Computed values

Compound; System; Functional; Remark; Result
V_O near the interface of SiO2 on Si0.5Ge0.5(001), Si0.5Ge0.5 lattice-matched in plane to Si; 0.9 Å into the Si0.5Ge0.5 from interface 1, total charge +1, reaction: Si-H-Si → Si-Si + H on a nearby anion; r2SCAN + harmonic transition-state theory; "one path at one site in one model; only H's modes are counted; no tunnelling; not checked against measurements"; "deuterium kinetic isotope effect (k_H/k_D) on the forward rate constant at 125 °C 1.7; deuterium kinetic isotope effect (k_H/k_D) on the forward rate constant at 400 °C 1.5; deuterium kinetic isotope effect (k_H/k_D) for the backward reaction at 125 °C 5.5; deuterium kinetic isotope effect (k_H/k_D) for the backward reaction at 400 °C 2.8"
a Si dangling bond (backed by three Si) near the interface of HfO2 on Si(001); 0.6 Å into the Si from interface 1, the upper (001) face of Si against HfO2, total charge 0, reaction: Si• + H2O → Si-OH + H; r2SCAN + harmonic transition-state theory; "one path at one site in one model; the released atom ends up bonded, not free; an end point may not be fully relaxed; more than one step, with one saddle converged; only H's modes are counted; no tunnelling; not checked against measurements"; "deuterium kinetic isotope effect (k_H/k_D) on the forward rate constant at 125 °C 6.1; deuterium kinetic isotope effect (k_H/k_D) on the forward rate constant at 400 °C 2.9; deuterium kinetic isotope effect (k_H/k_D) for the backward reaction at 125 °C 2.1; deuterium kinetic isotope effect (k_H/k_D) for the backward reaction at 400 °C 1.7"
regular Zn–O bond near the interface between amorphous InGaZn4O7 and amorphous HfO2 on top of it; 1.9 Å into the amorphous InGaZn4O7 from interface 2, total charge 0, reaction: Zn-O + H2 → Zn-H + H-O; r2SCAN + harmonic transition-state theory; "one path at one site in one model; may include a change elsewhere in the stack; only H's modes are counted; no tunnelling; not checked against measurements"; "deuterium kinetic isotope effect (k_H/k_D) on the forward rate constant at 125 °C 2.3; deuterium kinetic isotope effect (k_H/k_D) on the forward rate constant at 400 °C 2.1"
near-interface regular oxygen atom, a-Al2O3 on a-In3GaZn2O8; 1.1 Å into the amorphous In3GaZn2O8 from interface 1, total charge +1, reaction: O-H → H on another O, sought towards the channel's middle; r2SCAN + harmonic transition-state theory; "one path at one site in one model; may include a change elsewhere in the stack; only H's modes are counted; no tunnelling; not checked against measurements"; "deuterium kinetic isotope effect (k_H/k_D) on the forward rate constant at 125 °C 3.4; deuterium kinetic isotope effect (k_H/k_D) on the forward rate constant at 400 °C 2.3; deuterium kinetic isotope effect (k_H/k_D) for the backward reaction at 125 °C 3.5; deuterium kinetic isotope effect (k_H/k_D) for the backward reaction at 400 °C 2.3"
an O vacancy near the interface of amorphous HfO2 on amorphous SiO2; 2.7 Å into the amorphous HfO2 from interface 1, total charge +1, reaction: H in the O vacancy → the vacancy + H on a nearby anion; r2SCAN + harmonic transition-state theory; "one path at one site in one model; only H's modes are counted; no tunnelling; not checked against measurements"; "deuterium kinetic isotope effect (k_H/k_D) on the forward rate constant at 125 °C 0.6; deuterium kinetic isotope effect (k_H/k_D) on the forward rate constant at 400 °C 0.9; deuterium kinetic isotope effect (k_H/k_D) for the backward reaction at 125 °C 1.5; deuterium kinetic isotope effect (k_H/k_D) for the backward reaction at 400 °C 1.4"
S vacancy near the interface of a-SiO2 on ML MoS2; 1.5 Å into the monolayer MoS2 from interface 1, total charge +1, reaction: H in the S vacancy → the vacancy + H on a nearby anion; r2SCAN+rVV10 + harmonic transition-state theory; "one path at one site in one model; may include a change elsewhere in the stack; only H's modes are counted; no tunnelling; not checked against measurements"; "deuterium kinetic isotope effect (k_H/k_D) on the forward rate constant at 125 °C 1.0; deuterium kinetic isotope effect (k_H/k_D) on the forward rate constant at 400 °C 1.1; deuterium kinetic isotope effect (k_H/k_D) for the backward reaction at 125 °C 2.8; deuterium kinetic isotope effect (k_H/k_D) for the backward reaction at 400 °C 1.9"
a regular Ga-O bond near the interface of amorphous Al2O3 on β-Ga2O3(-201); 1.8 Å into the β-Ga2O3 from interface 1, total charge 0, reaction: Ga-O + H2 → Ga-H + H-O; r2SCAN + harmonic transition-state theory; "one path at one site in one model; an end point may not be fully relaxed; the reactants have a lower arrangement; only H's modes are counted; no tunnelling; not checked against measurements"; "deuterium kinetic isotope effect (k_H/k_D) on the forward rate constant at 125 °C 2.2; deuterium kinetic isotope effect (k_H/k_D) on the forward rate constant at 400 °C 1.9"
SiO2 on Si0.75Ge0.25(110) strained to Si; Si dangling bond (backed by three Si, a centre of the Pb family) near the interface, 0.7 Å into the Si0.75Ge0.25 from interface 2, total charge 0, reaction: Si• + H2 → Si-H + H; r2SCAN + harmonic transition-state theory; "one path at one site in one model; the released atom ends up bonded, not free; only H's modes are counted; no tunnelling; the same calculation in HSE06 missed its lab check"; "deuterium kinetic isotope effect (k_H/k_D) on the forward rate constant at 125 °C 5.1; deuterium kinetic isotope effect (k_H/k_D) on the forward rate constant at 400 °C 3.0; deuterium kinetic isotope effect (k_H/k_D) for the backward reaction at 125 °C 2.9; deuterium kinetic isotope effect (k_H/k_D) for the backward reaction at 400 °C 1.9"
O vacancy near the interface in HfO2/SiO2/Si(110); 1.2 Å into the amorphous SiO2 from interface 1, the upper (110) face of Si against SiO2, total charge 0, reaction: Si-Si + H2 → Si-H + H-Si; r2SCAN + harmonic transition-state theory; "one path at one site in one model; only H's modes are counted; no tunnelling; not checked against measurements"; "deuterium kinetic isotope effect (k_H/k_D) on the forward rate constant at 125 °C 2.3; deuterium kinetic isotope effect (k_H/k_D) on the forward rate constant at 400 °C 2.1; deuterium kinetic isotope effect (k_H/k_D) for the backward reaction at 125 °C 2.4; deuterium kinetic isotope effect (k_H/k_D) for the backward reaction at 400 °C 1.8"
Ge DB backed by three Ge atoms near the Ge(001)/GeO2 interface; 1.5 Å into the Ge from interface 2, total charge +1, reaction: Ge-H + H on an anion → bare Ge + H2; r2SCAN + harmonic transition-state theory; "one path at one site in one model; the reactants have a lower arrangement; only H's modes are counted; no tunnelling; not checked against measurements"; "deuterium kinetic isotope effect (k_H/k_D) on the forward rate constant at 125 °C 2.7; deuterium kinetic isotope effect (k_H/k_D) on the forward rate constant at 400 °C 1.8"
a regular O atom near the interface of amorphous HfO2 on amorphous In3GaZn2O8; 5.5 Å into the amorphous HfO2 from interface 1, total charge +1, reaction: O-H → H on another O, sought towards the channel's middle; r2SCAN + harmonic transition-state theory; "one path at one site in one model; may include a change elsewhere in the stack; only H's modes are counted; no tunnelling; not checked against measurements"; "deuterium kinetic isotope effect (k_H/k_D) on the forward rate constant at 125 °C 3.5; deuterium kinetic isotope effect (k_H/k_D) on the forward rate constant at 400 °C 2.3"
regular In-O bond near the interface of a-Al2O3 deposited on bixbyite In2O3(001); 0.6 Å into the bixbyite In2O3 from interface 2, total charge 0, reaction: In-O + H2O → In-OH + H-O; r2SCAN + harmonic transition-state theory; "one path at one site in one model; the reactants have a lower arrangement; only H's modes are counted, with one too many at the saddle; no tunnelling; not checked against measurements"; "deuterium kinetic isotope effect (k_H/k_D) on the forward rate constant at 125 °C 2.6; deuterium kinetic isotope effect (k_H/k_D) on the forward rate constant at 400 °C 1.7"
O vacancy near the interface in Hf0.5Zr0.5O2/SiO2/Si(001); 1.1 Å into the amorphous Hf0.5Zr0.5O2 from interface 2, the first interface of SiO2 with Hf0.5Zr0.5O2, total charge +1, reaction: H in the O vacancy → the vacancy + H on a nearby anion; r2SCAN + harmonic transition-state theory; "one path at one site in one model; only H's modes are counted, with one too many at the saddle; no tunnelling; not checked against measurements"; "deuterium kinetic isotope effect (k_H/k_D) on the forward rate constant at 125 °C 0.6; deuterium kinetic isotope effect (k_H/k_D) on the forward rate constant at 400 °C 0.8; deuterium kinetic isotope effect (k_H/k_D) for the backward reaction at 125 °C 1.8; deuterium kinetic isotope effect (k_H/k_D) for the backward reaction at 400 °C 1.4"
a C dangling bond (backed by three Si, a C adatom on the hollow site) near the interface of SiO2 on the polar faces of 4H-SiC (model 4); 0.5 Å into the amorphous SiO2 from interface 1, the Si face, (0001), of 4H-SiC against SiO2, total charge 0, reaction: C• + H2 → C-H + H; r2SCAN + harmonic transition-state theory; "one path at one site in one model; the released atom ends up bonded, not free; only H's modes are counted; no tunnelling; the same calculation in HSE06 missed its lab check"; "deuterium kinetic isotope effect (k_H/k_D) on the forward rate constant at 125 °C 3.9; deuterium kinetic isotope effect (k_H/k_D) on the forward rate constant at 400 °C 2.7; deuterium kinetic isotope effect (k_H/k_D) for the backward reaction at 125 °C 7.2; deuterium kinetic isotope effect (k_H/k_D) for the backward reaction at 400 °C 3.1"
a regular O atom near the interface of amorphous HfO2 on amorphous In2O3; 0.3 Å into the amorphous In2O3 from interface 2, total charge +1, reaction: O-H → H on another O, sought towards the channel's middle; r2SCAN + harmonic transition-state theory; "one path at one site in one model; only H's modes are counted; no tunnelling; not checked against measurements"; "deuterium kinetic isotope effect (k_H/k_D) on the forward rate constant at 125 °C 3.7; deuterium kinetic isotope effect (k_H/k_D) on the forward rate constant at 400 °C 2.4; deuterium kinetic isotope effect (k_H/k_D) for the backward reaction at 125 °C 3.4; deuterium kinetic isotope effect (k_H/k_D) for the backward reaction at 400 °C 2.2"
As dangling bond (back-bonds to one As, one Ga and one In) near Al2O3 on In0.5Ga0.5As(001) with an As-terminated surface; 1.4 Å into the In0.5Ga0.5As from interface 2, the lower As-terminated (001) face of In0.5Ga0.5As against Al2O3, total charge +1, reaction: As-H + H on an anion → bare As + H2; r2SCAN + harmonic transition-state theory; "one path at one site in one model; the bonds that change differ from those named; only H's modes are counted; no tunnelling; not checked against measurements"; "deuterium kinetic isotope effect (k_H/k_D) on the forward rate constant at 125 °C 3.7; deuterium kinetic isotope effect (k_H/k_D) on the forward rate constant at 400 °C 2.3"